Calculated properties

- LuK₃Si₂O₇ (P6₃/mmc, No. 194): r2SCAN enthalpy of formation -2.93 eV atom⁻¹
- CoDySi (Pnma, No. 62), (101)-oriented surface: r2SCAN specific surface energy 1.22 J m-2